Simulation summary

Compound & Symmetry & System & Theory & V$_{cryst}$ (AIMD, 690 K) [Å³/atom] \\
\hline
Ag7GeS6 & P213 & temperature: 690, phases: crystal & r²SCAN & 21.49 \\